{"formula": "tetragonal CuPt2W", "sg": "P4/mmm, tetragonal", "case": "+1.5% equibiaxial strain in (100)", "xc": "DFT-HSE06", "calculated band-gap energy [eV]": 0.00}
{"formula": "orthorhombic AlAs2B", "sg": "Pmm2, orthorhombic", "case": "-3% equibiaxial strain in (001)", "xc": "DFT-r2SCAN", "calculated band-gap energy [eV]": 0.55}
{"formula": "tetragonal Co2CrS4", "sg": "P-42m, tetragonal", "xc": "DFT-HSE06", "remark": "doubtful", "calculated band-gap energy [eV]": 0.60}
{"formula": "monoclinic MgTe4V2", "sg": "C2/m, monoclinic", "xc": "PBEsol+DMFT", "calculated band-gap energy [eV]": 0.00}